a mean-field microkinetic model on rev-vdW-DF2 (worse than guessing on published processes) run on thermal ALD of iridium films on the Ir(211) substrate by sequential exposures to [Ir(acac)3] and B2H6, doses: 10 Pa for 2 s then 100 Pa for 10 s, with 5 s purges, acac: acetylacetonate (remark: this model missed its lab check; every site acts as a step edge in the model; the model has no sink for the precursor's carbon, so any that stays limits growth; saturation is unsure, as dense layers rebuild the surface; no growth of Ir, with solid B13C2 favoured; that may be false, as this functional puts deposition too far uphill) finished: net Ir gain per ALD cycle at a substrate temperature of 100 °C = 0.00 atoms/nm²